First-principles data

vdW-DF2 gives C10H4Cl2N4Te4 [P2_1/c] (remark: doubtful: it includes the strain energy of another functional's geometry) an E_form of 0.1 eV atom⁻¹.
PBEsol predicts that CdSnSTe [Cm] (at 3 GPa) has a unit-cell parameter a of 13.97 Å, a b of 8.187 Å, a c-axis lattice parameter of 8.105 Å, a mass density of 6.790 g/cm3, an average nearest-neighbor distance ⟨d_NN⟩ of 2.794 Å and a d_min(S–first shell) of 2.676 Å.